First-principles data

CoPSe (space group Pca2₁) by DFT-PBEsol => shear modulus (Hill average) 119.6 GPa, Young's modulus (Hill average) 287.0 GPa, Poisson's ratio (Hill average) 0.200, longitudinal speed of sound in a polycrystal 6.918 km/s, transverse speed of sound in a polycrystal 4.238 km/s
In4AlP2Sb3 (space group Cm) by DFT-PBEsol => shear modulus (Hill average) 25.76 GPa, Young's modulus (Hill average) 66.42 GPa, Poisson's ratio (Hill average) 0.289, Vickers hardness (empirical estimate) 3.890 GPa, longitudinal speed of sound in a polycrystal 4.102 km/s, transverse speed of sound in a polycrystal 2.234 km/s
K₈Au₄P₂BiSb (space group Imm2) by MACE-MPA-0 (machine-learned potential) => shear modulus (Hill average) 6.66 GPa, Young's modulus (Hill average) 18.08 GPa, highest zone-centre vibration of the computed cell 291.3 cm⁻¹, energy of mixing from K4Au2PBi and K4Au2PSb in the Amm2 structure 0.301 meV/atom, Poisson's ratio (Hill average) 0.357, longitudinal speed of sound in a polycrystal 2.518 km/s
LiCaCoH6 (space group F-43m) by vdW-DF-C09 => shear modulus (Hill average) 36.46 GPa, Young's modulus (Hill average) 89.45 GPa, elastic constant C11 106.0 GPa, elastic constant C12 28.84 GPa, elastic constant C44 35.11 GPa